* B20 CoSi(001) / 7 atomic planes of N-terminated rock-salt TiN(111) / B20 CoSi(001) junction, bottom-to-top order, 5:12:5 commensurate interface supercell (surface cells per layer), max. strain 2.4%, layer-to-layer twist of close-packed rows 7°, then 7°: PBEsol (remark: the same calculation in r2SCAN missed its lab check; an idealized interface) work of adhesion at the bottom CoSi/TiN interface 2.18 J m⁻²
* amorphous Ga2O3, Ga atom (bonded to 5 O at 1.83 to 2.03 Å), quenched structure 5, no defects: HSE06 on r²SCAN geometries (remark: such values missed their lab check; a learned potential made the glass) ⁷¹Ga quadrupole coupling constant (C_Q) 14.9 MHz